DFT results

Formula	Space group	Case	Theory	Result
L12 Ni3Fe	Pm-3m	Be substituting for Fe, 1 in 8	DFT-r2SCAN	electronic DOS in a window of about ±0.4 eV centered on the Fermi energy 0.578 states/eV per atom; spin polarisation in the vicinity of the Fermi level -53.94 %; total spin moment per cell 37.59 μ_B; largest on-site spin moment 3.139 μ_B
Ti6Ga2C	P4/mmm, #123	neutral C_i defect, periodic cell with 36 atoms	HSEsol	electronic DOS in a window of about ±0.4 eV centered on the Fermi energy 0.580 states/eV per atom
Y3PdIn2Al3	P31m, #157	neutral B_i defect, periodic cell with 27 atoms	DFT-HSE06	electronic DOS in a window of about ±0.4 eV centered on the Fermi energy 0.282 states/eV per atom
α-TiAu	-	Pt_Au defect, 1 out of 16	OFR2	electronic DOS in a window of about ±0.4 eV centered on the Fermi energy 0.600 states/eV per atom
Ti3Ta3C4Si2	P-3m1, #164	neutral V_C defect (site 2 of 2), periodic cell with 48 atoms	DFT-HSE06	electronic DOS in a window of about ±0.4 eV centered on the Fermi energy 0.299 states/eV per atom
Ba2Pd5B4	C2/m, #12	Ga_B defect (9-fold site), 1 out of 12	HISS	electronic DOS in a window of about ±0.4 eV centered on the Fermi energy 0.220 states/eV per atom
Y3WO7	C222_1, #20	neutral V_W defect, periodic cell with 44 atoms	DFT-r2SCAN	electronic DOS in a window of about ±0.4 eV centered on the Fermi energy 0.369 states/eV per atom
WSn3S5Se3	Cm	neutral Se vacancy (site 2 of 3), 24-atom cell	DFT-r2SCAN	electronic DOS in a window of about ±0.4 eV centered on the Fermi energy 0.061 states/eV per atom